Computed values

r2SCAN run on tetragonal Pd₈Zn₂Se [P4/mmm] finished: volume = 15 A^3/atom
r2SCAN+rVV10 run on orthorhombic NaBa₄AgAs₂Te₂ [Pmmn] finished: density = 5.27 g/cc, energy above the convex hull of competing phases = 34 meV atom⁻¹, cohesive energy (E_coh) = 3.85 eV per atom
r2SCAN+rVV10 run on trigonal Cu₆BC₅N₂ [P3m1] finished: ΔEf = 0.0 eV per atom
r2SCAN run on LiY7Si8 [Pmmn] finished: G-modulus = 59 GPa, tensile modulus = 143 GPa
DD-r2SCANH with spin-orbit coupling run on La2Sn2O7 [Fd-3m] finished: DD-r2SCANH minimum direct gap minus fundamental gap = 0.00 eV
HSE06 run on rhombohedral Sr₃Sc₄O₉ [R3] finished: calculated Eg^dir = 5.46 eV, density = 4.46 g/cc, energy above the convex hull of competing phases = 24 meV atom⁻¹
r2SCAN+rVV10 run on InHf2GeTe2 [P-3m1] finished: ΔEf = -0.7 eV per atom
r2SCAN run on Co16Al14SiB [Cm] finished: largest site-resolved magnetic moment = 0.64 μB, saturation magnetization = 0.00 T, spin polarization ratio at the Fermi energy (absolute value) = 0.00 %